Relaxed structures from a DFT study of the aqueous cleavage of the Si-H bond of Si(OH)-H on an edge of a ten-atom cage cut from silicon and capped with H, as on a (100) face (a cluster model of silicon) by acid hydrolysis with H3O⁺; 3 further explicit waters

They can include metastable forms and fragments. Learned potentials proposed many of the starting structures.

The reactants' complex (25 H, 5 O and 10 Si atoms, charge +1, singlet), relaxed in B3LYP-D4 in a continuum of water:
40
pbc="F F F"
O 2.089 -0.766 0.505
Si 0.666 -0.532 1.366
H 1.102 -0.465 2.785
Si -0.37 1.487 0.749
Si -2.301 1.808 2.049
Si -3.788 0.024 1.716
Si -4.375 -0.085 -0.555
Si -2.451 -0.416 -1.86
Si -0.984 1.384 -1.515
Si -1.446 -2.438 -1.217
Si -0.816 -2.327 1.043
Si -2.737 -1.977 2.349
O 4.626 0.245 -1.998
O 3.678 3.099 0.972
O 4.26 0.63 0.496
O 2.188 -1.059 -2.165
H 2.038 -0.914 -0.479
H 0.577 2.622 0.962
H -1.931 1.899 3.489
H -2.951 3.091 1.661
H -5.011 0.23 2.546
H -5.331 -1.206 -0.774
H -5.05 1.179 -0.961
H -2.83 -0.481 -3.302
H 0.231 1.218 -2.364
H -1.645 2.654 -1.921
H -2.419 -3.55 -1.405
H -0.261 -2.723 -2.071
H -0.152 -3.601 1.449
H -3.672 -3.121 2.164
H -2.365 -1.917 3.79
H 5.372 -0.338 -2.21
H 3.813 -0.279 -2.194
H 2.084 -1.973 -2.478
H 2.713 3.219 0.969
H 4.006 3.705 0.287
H 4.492 0.513 -0.505
H 4.034 1.614 0.661
H 3.402 0.096 0.615
H 1.516 -0.549 -2.647

The products' complex (25 H, 5 O and 10 Si atoms, charge +1, singlet), relaxed in B3LYP-D4 in a continuum of water:
40
pbc="F F F"
O 0.957 2.257 0.954
Si -0.281 1.144 0.789
H -1.759 0.414 -4.043
Si -0.54 -0.056 2.793
Si 1.545 -1.019 3.277
Si 2.205 -2.408 1.501
Si 0.591 -4.088 1.202
Si -1.493 -3.128 0.703
Si -2.154 -1.728 2.469
Si -1.327 -1.867 -1.271
Si 0.319 -0.215 -1.025
Si 2.393 -1.172 -0.488
O 0.359 3.717 -2.911
O -1.883 2.864 -2.201
O 2.183 3.227 -1.263
O -1.698 1.915 0.352
H 1.023 2.798 1.757
H -0.954 0.879 3.88
H 1.459 -1.822 4.528
H 2.553 0.057 3.488
H 3.522 -3.03 1.823
H 0.482 -4.906 2.442
H 1.006 -4.991 0.092
H -2.51 -4.203 0.518
H -3.468 -1.102 2.156
H -2.308 -2.526 3.716
H -0.976 -2.758 -2.411
H -2.636 -1.226 -1.571
H 0.428 0.609 -2.261
H 2.839 -2.07 -1.588
H 3.408 -0.094 -0.333
H 1.791 2.897 -0.416
H 0.296 4.684 -2.996
H -0.58 3.35 -2.587
H 1.116 3.497 -2.21
H -2.107 2.09 -2.745
H 2.756 2.511 -1.581
H -2.461 0.573 -4.293
H -1.876 2.538 -1.267
H -2.219 2.386 1.022

The reactants' complex (25 H, 5 O and 10 Si atoms, charge +1, singlet), relaxed in B3LYP-D4 in a continuum of water:
40
pbc="F F F"
O -2.619 -0.006 0.013
Si -1.116 0.934 -0.126
H -1.793 2.243 -0.107
Si 0.145 0.272 1.743
Si 0.188 -2.079 1.806
Si 1.059 -2.928 -0.206
Si 3.281 -2.186 -0.393
Si 3.312 0.163 -0.438
Si 2.401 0.906 1.593
Si 2.102 0.848 -2.328
Si -0.142 0.187 -2.128
Si -0.097 -2.165 -2.105
O 0.699 2.838 -0.277
O -4.874 1.146 0.046
O 0.049 4.135 2.057
O -3.271 -2.454 0.086
H -3.529 0.487 0.025
H -0.481 0.792 2.992
H -1.161 -2.644 2.08
H 1.081 -2.506 2.921
H 1.026 -4.42 -0.171
H 3.888 -2.733 -1.639
H 4.077 -2.686 0.762
H 4.725 0.63 -0.552
H 2.609 2.36 1.81
H 3.119 0.192 2.689
H 2.244 2.302 -2.594
H 2.666 0.128 -3.507
H -0.946 0.66 -3.293
H 0.631 -2.634 -3.318
H -1.469 -2.737 -2.165
H 0.48 3.367 0.527
H -2.785 -1.023 0.037
H 0.473 3.413 -1.023
H -5.051 1.625 -0.78
H -4.94 1.816 0.747
H -0.782 3.765 2.395
H 0.709 3.894 2.727
H -3.04 -2.945 -0.72
H -2.868 -2.958 0.812

The products' complex (25 H, 5 O and 10 Si atoms, charge +1, singlet), relaxed in B3LYP-D4 in a continuum of water:
40
pbc="F F F"
O 0.555 2.662 0.001
Si -0.304 1.272 -0.1
H 4.061 2.918 1.142
Si -0.634 0.388 2.046
Si 1.463 -0.308 2.839
Si 2.393 -1.878 1.361
Si 0.938 -3.715 1.194
Si -1.155 -3.027 0.377
Si -2.083 -1.448 1.847
Si -0.865 -2.088 -1.755
Si 0.609 -0.267 -1.623
Si 2.689 -0.934 -0.769
O -3.818 2.06 0.81
O -2.561 1.448 -3.097
O 2.325 3.13 -1.939
O -1.88 1.637 -0.703
H 1.21 2.884 -0.719
H -1.213 1.436 2.933
H 1.298 -0.931 4.181
H 2.362 0.869 2.981
H 3.712 -2.332 1.889
H 0.771 -4.343 2.534
H 1.519 -4.735 0.277
H -2.066 -4.205 0.278
H -3.404 -0.983 1.34
H -2.292 -2.071 3.183
H -0.313 -3.115 -2.68
H -2.17 -1.625 -2.304
H 0.763 0.387 -2.954
H 3.306 -1.938 -1.679
H 3.593 0.247 -0.698
H 2.712 4.019 -1.905
H -4.468 2.68 0.44
H -4.305 1.234 0.968
H -1.914 1.854 -3.699
H -2.6 0.512 -3.355
H 3.077 2.529 -1.809
H 3.553 2.376 0.977
H -2.714 1.833 -0.09
H -2.152 1.569 -1.72
